tetragonal B4LaRu4 (P4_2/n) by r2SCAN => mean interband ε2 from 800 to 2500 nm 26